Simulation summary

At the r²SCAN+rVV10 level, the band of the twist of SiH2 bonded to I and O (one mode per cell) at the reacting site after the step O-H* + SiH2I2 → O-SiH2I* + HI on a-SiO2 (4.1 OH/nm²) (cell covering 1.5 square nanometres) (remark: one small patch, and a learned potential made the glass; the product may have lower forms) shows a participation of the named motion in the band of 59 %.
According to r²SCAN+rVV10, the band of the bend of OH bonded to Si (one mode per cell) at the reacting site before the step O-H* + SiMe3(NMe2) → O-SiMe3* + HNMe2 on Si(100)-(2×1) with 0.5 ML OH and 0.5 ML H (one of each on every dimer, OH all on one side of the row) (cell covering 1.2 square nanometres) has a participation of the named motion in the band of 78 %.